DFT results

Task: estimate the PBEsol result for Pt4CoRu2Ge2Si2 [P3m1] (remark: doubtful: the cell and its end members may not have kept one structure).
Answer: mixing energy relative to Ru2Co5Ge2Si2 and Ru2Pt5Ge2Si2 in the P3m1 structure 35.95 meV/atom